compound, space group, case, functional, remark, substitution energy [eV]
SrPtGa, P-6m2, "Hg substituting for Ga, 1 in 8", SCAN, doubtful: it includes the strain energy of another functional's geometry, 0.7
Na2LiAu3, P6_3/mmc, "K substituting for Na (KNa), 1 in 12", r2SCAN+SOC, doubtful: it includes the strain energy of another functional's geometry, 0.5
Rh3Bi2S2, R-3m, "Al substituting for Rh, 1 in 12", vdW-DF3-opt2, doubtful: it includes the strain energy of another functional's geometry, 0.2
Sn2TiO4, P4_2/mbc, "Na substituting for Sn (NaSn), 1 in 8", DFT (LDA), doubtful: it includes the strain energy of another functional's geometry, -0.4
monoclinic tungsten diphosphide, -, "Ag substituting for W (AgW), 1 in 12", MACE-MPA-0 (machine-learned potential), -, 3.1
TaW3Mo3N7, Cm, "Nb substituting for Mo (NbMo) (site 1 of 3), 1 in 9", DFT (PBEsol), -, -1.8
Sc4In3N7, R3, "C substituting for N (CN) (site 2 of 3), 1 in 14", DFT (PBEsol), -, 3.7
Ba3Ta4O12, Im-3m, "Sb substituting for Ta (SbTa), 1 in 8", DFT (PBEsol), -, 5.2
ScSi2NbO8, I-4, "Ga substituting for Si (GaSi) (site 2 of 2), 1 in 4", hybrid DFT (HSE06), -, 5.2
Sc2Rh5CuB2, P4/mbm, "Ni substituting for Cu (NiCu), 1 in 4", DFT (r2SCAN), -, 0.4
cubic trihafnium tetranitride, I-43d, "Ba substituting for Hf (BaHf), 1 in 12", r2SCAN+rVV10, -, 6.4
TiVMo2O6, R3, "Hf substituting for Ti (Hf_Ti), 1 in 4", r2SCAN+rVV10, "doubtful: the cells may differ in a second way, such as a distortion that only some of them made, so their differences needn't come from the stated change", -0.7
In3GaSe4, P-6m2, "P substituting for Se (PSe) (site 1 of 4), 1 in 24", rVV10, -, 1.2
BaBi2O6, Fddd, "W substituting for Bi (WBi), 1 in 8", hybrid DFT (HSE06), doubtful: it includes the strain energy of another functional's geometry, -5.1
trilead tetraoxide, Pbam, "Se substituting for Pb (SePb) (site 1 of 2), 1 in 12", DFT (PBEsol), -, 1.1
SrY2Sn9, P4/mmm, "Sc substituting for Y, 1 in 4", hybrid DFT (HSE06), doubtful: it includes the strain energy of another functional's geometry, 0.8
Cu2ZrTe3, C2/m, "Bi substituting for Te (next to 2 Cu and 2 Zr), 1 in 12", DFT (r2SCAN), -, 1.8
Cs3GaP2, P2_1/c, "Si substituting for Ga (SiGa) (site 1 of 2), 1 in 8", DFT (PBEsol), -, 0.4
ZrCo3B2, R-3m, "Y substituting for Zr (YZr) (site 1 of 2), 1 in 6", vdW-DF-cx, doubtful: it includes the strain energy of another functional's geometry, 0.7
PdSi2P3, Imm2, "As substituting for P (next to 2 Pd and 2 Si), 1 in 15", DFT (PBEsol), -, 0.4
BaYIn2, P4/mmm, "Ca substituting for Ba (CaBa), 1 in 8", DFT (r2SCAN), -, 0.3
Ag5Cu2, I4/mmm, "Au substituting for Ag (site 3 of 3), 1 in 25", PET-OMat-S (machine-learned potential), -, -0.2
MnNiF6, R-3, "Mg substituting for Mn, 1 in 4", optB88-vdW, -, -0.3
CaPd4Ge2, P4_2/mnm, "Li substituting for Pd (LiPd), 1 in 16", PET-OMat-S (machine-learned potential), -, 0.2
C40 chromium disilicide, P6_222, "Ag substituting for Si (AgSi), 1 in 18", AM05, doubtful: it includes the strain energy of another functional's geometry, 2.9
MgSc2Ir, Fm-3m, "Hf substituting for Sc (HfSc), 1 in 16", SevenNet-0 (machine-learned potential), -, 0.2
stannite Cu2HgGeS4, I-42m, "P substituting for Hg, 1 in 4", r2SCAN+D3(BJ), -, 2.1
Ni6Cu4Sn3Bi, Cm, "Sb substituting for Sn (8-fold site), 1 in 9", r2SCAN+SOC, doubtful: it includes the strain energy of another functional's geometry, -0.1
Sc2Pd2Sn, P4/mbm, "Ga substituting for Sn (GaSn), 1 in 6", DFT (PBEsol), -, 0.5
YNb2Pd9, I4/mmm, "Zn substituting for Pd (ZnPd) (site 1 of 4), 1 in 18", PET-OMat-S (machine-learned potential), -, 0.5
Mg3V2O8, R-3m, "H substituting for O (3-fold site), 1 in 32", hybrid DFT (HSE06), -, 3.9
InGaBAs3, Imm2, "Sn substituting for In, 1 in 5", DFT (r2SCAN), -, 1.1